{"formula": "rhombohedral B6C", "sg": "R-3m", "case": "electrons", "xc": "HSE06+SOC", "Seebeck coefficient (1e+18 cm⁻³ doping, 300 K) [μV/K]": -64, "Seebeck coefficient (1e+19 cm⁻³ doping, 300 K) [μV/K]": -194, "Seebeck coefficient (1e+20 cm⁻³ doping, 300 K) [μV/K]": -78}
{"formula": "orthorhombic lanthanum dititanate", "sg": "Cmc2_1", "case": "electrons", "xc": "HSE06+SOC", "Seebeck coefficient (1e+19 cm⁻³ doping, 300 K) [μV/K]": -376}
{"formula": "orthorhombic Al2BaSi2", "sg": "Cmcm", "case": "holes", "xc": "r2SCAN+SOC", "remark": "The undoped crystal's own electrons and holes change the coefficient by 10 μV/K or more up to 10²¹ per cm³ at 300 K, up to 10²¹ at 600 K and up to 10²¹ at 900 K, and the second set's often at heavier doping and lower temperature too. Those values, of which some even have their sign reversed, hang on the overlap, and on giving electrons and holes the same relaxation time. r2SCAN can close a real gap", "Seebeck coefficient (1e+18 cm⁻³ doping, 300 K) [μV/K]": -6, "Seebeck coefficient (1e+19 cm⁻³ doping, 300 K) [μV/K]": -6, "Seebeck coefficient (1e+21 cm⁻³ doping, 300 K) [μV/K]": 5}
{"formula": "YPtAs", "sg": "P63/mmc", "case": "holes", "xc": "r2SCAN+SOC", "remark": "The undoped crystal's own electrons and holes change the coefficient by 10 μV/K or more up to 10²¹ per cm³ at 300 K, up to 10²¹ at 600 K and up to 10²¹ at 900 K, and the second set's often at heavier doping and lower temperature too. Those values, of which some even have their sign reversed, hang on the overlap, and on giving electrons and holes the same relaxation time. r2SCAN can close a real gap", "Seebeck coefficient (1e+18 cm⁻³ doping, 300 K) [μV/K]": -7}
{"formula": "orthorhombic ZrZnSr2S5", "sg": "Cmc2_1", "case": "holes", "xc": "HSE06+SOC", "Seebeck coefficient (1e+21 cm⁻³ doping, 300 K) [μV/K]": 48}
{"formula": "orthorhombic ZrZnBa2S5", "sg": "Cmc2_1", "case": "holes", "xc": "HSE06+SOC", "Seebeck coefficient (1e+21 cm⁻³ doping, 300 K) [μV/K]": 61}
{"formula": "rhombohedral SnMgLa2O6", "sg": "R-3", "case": "electrons", "xc": "HSE06+SOC", "Seebeck coefficient (1e+18 cm⁻³ doping, 300 K) [μV/K]": -438, "Seebeck coefficient (1e+19 cm⁻³ doping, 300 K) [μV/K]": -245, "Seebeck coefficient (1e+20 cm⁻³ doping, 300 K) [μV/K]": -95, "Seebeck coefficient (1e+21 cm⁻³ doping, 300 K) [μV/K]": -42}
{"formula": "monoclinic Sc2GeO5", "sg": "C2/c", "case": "electrons", "xc": "HSE06+SOC", "Seebeck coefficient (1e+21 cm⁻³ doping, 300 K) [μV/K]": -29}
{"formula": "triclinic C4H12CaO10", "sg": "P-1", "case": "holes", "xc": "r2SCAN+SOC", "remark": "The holes are so heavy that they may hop rather than move in bands, which the calculation assumes", "Seebeck coefficient (1e+21 cm⁻³ doping, 300 K) [μV/K]": 110}
{"formula": "orthorhombic Ga2Ca5Sb6", "sg": "Pbam", "case": "holes", "xc": "HSE06+SOC", "Seebeck coefficient (1e+21 cm⁻³ doping, 300 K) [μV/K]": 8}
{"formula": "hexagonal Ca3BO3P", "sg": "P6_3/mmc", "case": "electrons", "xc": "HSE06+SOC", "Seebeck coefficient (1e+18 cm⁻³ doping, 300 K) [μV/K]": -356, "Seebeck coefficient (1e+19 cm⁻³ doping, 300 K) [μV/K]": -175, "Seebeck coefficient (1e+20 cm⁻³ doping, 300 K) [μV/K]": -102, "Seebeck coefficient (1e+21 cm⁻³ doping, 300 K) [μV/K]": -61}
{"formula": "fibrous red P", "sg": "P-1", "case": "electrons", "xc": "HSE06+SOC", "Seebeck coefficient (1e+21 cm⁻³ doping, 300 K) [μV/K]": -69}